Li2Au (space group Fm-3m) by r2SCAN -> mass density 6.15 g/cm3, cohesive energy (E$_{coh}$) 2.50 eV per atom, density of states at the Fermi level 0.535 per eV per atom
Ra3SnO (space group P63/mmc), (10-10) surface by r2SCAN (remark: may be polar) -> γ$_{surf}$ 0.47 J/m2
spinel CoFe2O4 (space group Fd-3m) by r2SCAN+U -> elastic shear modulus 71 GPa, Young's modulus of elasticity 190 GPa
triclinic ZrTi$_2$O$_6$ (space group P1, no. 1) by HSE06 -> V/N 10.8 Å³ per atom
rhombohedral CaZn$_7$Co$_{15}$GaS$_{32}$ (space group R3m, no. 160) by r2SCAN -> V/N 16.1 Å³ per atom
orthorhombic CaPtGa$_4$ (space group Cmcm, no. 63) by r2SCAN -> mass density 7.70 g/cm3, decomposition energy (negative if stable) 34 meV per atom, cohesive energy (E$_{coh}$) 3.80 eV per atom, density of states at the Fermi level 0.28 per eV per atom
monoclinic Ba$_4$Mn$_3$Th(PO$_4$)$_8$ (100) surface (space group C2/m, no. 12) by r2SCAN+U (remark: perhaps lowered by a distortion) -> γ$_{surf}$ 0.73 J/m2
tetragonal ZnNiMnO$_4$ (space group P4$_1$22, no. 91) by r2SCAN+U -> V/N 10.1 Å³ per atom
trigonal iron(III) arsenate (space group P3$_1$21, no. 152), V$_\text{O}^{0}$ by r2SCAN+rVV10 -> change in total cell magnetization due to one vacancy 0.00 μ_B
RhSbS (space group P213), (100) surface, slab: large by the study of adsorption in HSE06+D4 (starting from r2SCAN+rVV10's structures) -> ΔE$_{ads}$(CO) at the HSE06-D4 level -1.88 eV
BaHgSe2 (space group Pnma), (112) surface by r2SCAN+rVV10 -> γ$_{surf}$ 0.55 J/m2
triclinic CdZn$_3$CrON$_4$ (space group P1, no. 1) by r2SCAN+rVV10 -> E$_f$ -0.48 eV per atom